Simulation summary

According to HSE06, the strontium-zirconium pair (SrHf–ZrHf) in monoclinic HfO2 (charge -1, spin 1/2, about C1 symmetry, nucleus: Hf with 7 O at 1.97 to 2.28 Å, 2.1 Å from the atom with the most spin) (remark: the isotropic part lacks core polarization) has a ¹⁷⁷Hf A-tensor eigenvalue of smallest magnitude of -20.7 MHz, an intermediate-magnitude principal value of the ¹⁷⁷Hf hyperfine tensor of -22.5 MHz and a principal component of A(¹⁷⁷Hf) with the largest absolute value of -24.9 MHz.
According to HSE06, the carbon-carbon pair (CO–CO) in Hf1 O4 Zr1 [Pc, No. 7] (polar orthorhombic phase, Hf and Zr in alternate (001) planes, charge +1, spin 1/2, on the O site with 2 Hf and 2 Zr at a mean 2.19 Å and the O site with 2 Hf and 2 Zr at a mean 2.19 Å, about C1 symmetry, nucleus: Hf with 7 O at 2.05 to 2.26 Å, 4.72 Å from the atom with the most spin) (remark: hardly checked against measurements for such a metal; this charge is never the stable one; the isotropic part lacks core polarization) has a ¹⁷⁷Hf A-tensor eigenvalue of smallest magnitude of 9.47 MHz, an intermediate-magnitude principal value of the ¹⁷⁷Hf hyperfine tensor of 9.61 MHz and a principal component of A(¹⁷⁷Hf) with the largest absolute value of 11.6 MHz.